Computed values

| Compound | Space group | Case | Functional | Remark | E_vac − E_CBM [eV] |
|---|---|---|---|---|---|
| Si₃CGe₂(100) | I-4m2, #119 | 3.6 Å film | DFT (PBEsol) | - | 4.2 |
| SnSb₂Se₂Te₂ | R3m, #160 | sheet, 1 layer | DFT-LDA | doubtful | 4.7 |
| strontium dihydride(111) | Fm-3m, #225 | 6.8 Å film | DFT (PBEsol) | - | 2.4 |
| Cd₄SSe₃(010) | Cm, #8 | 4.3 Å film | DFT (PBEsol) | - | 3.7 |
| lanthanum yttriate(11-20) | P3m1, #156 | 7.6 Å film | HSE06@PBE | - | 1.1 |
| strontiofluorite (strontium difluoride) | - | (111)-oriented surface, 16.6 Å film | DFT (PBEsol) | - | 1.2 |
| GaNbO4 | C2/m | (100) surface, 11.9 Å film | DFT-LDA | - | 4.8 |
| GaAl₃Sb₄(11-20) | R3m, #160 | 8.7 Å film | r2SCAN+D3(BJ) | - | 4.1 |
| wurtzite magnesium telluride(10-10) | P6₃mc, #186 | 15.8 Å film | LAK | - | 2.9 |
| GeSb2Te4 | - | sheet | DFT (PBEsol) | doubtful | 4.2 |
| Sc₃AlN₄(010) | C2/m, #12 | 4.6 Å film | DFT (PBEsol) | - | 3.3 |
| WMoS₂Se₂ | Pm, #6 | sheet, 3 layers | PBE+D3(BJ) | doubtful | 5.7 |